Simulation summary

Formula & Case & Method & Remark & Mean length of the bonds involved in the stretch [angstrom] \\
\hline
amorphous SiO2 with 4.1 OH per nm² & band of the C-H stretch of CH bonded to two C and Ru (5 modes per cell) at the reacting site before the step O-H* + O-Ru(C5H5)* → (O)2Ru* + CpH (earlier: RuCp2 binds at O-H and loses Cp as CpH), 1.5 nm² cell & rev-vdW-DF2 & one small patch, and a learned potential made the glass & 1.090 \\
bare Ru(0001) & band of the symmetric W-F stretch of F bonded to W (one mode per cell) at the reacting site after the step WF5* → WF4* + F* (earlier: WF6 dissociates at its bond to F), 1.0 nm² cell & DFT-PBEsol & the product may have lower forms & 1.846 \\
H-passivated Si(100)-2×1 surface made up of H–Si–Si–H dimers & band of the C-C stretch of CH bonded to two C and Ru (mixed with the bend of CH bonded to two C and Ru; C-C stretch of CH2 bonded to two C; the highest in wavenumber of 3 such; one mode per cell) at the reacting site after the step Si-H* + Ru(EtCp)(dmpd) → Si-Ru(EtCp)* + Hdmpd (dmpd = 2,4-dimethylpentadienyl), cell area 1.2 nm² & rev-vdW-DF2 & the product may have lower forms & 1.434 \\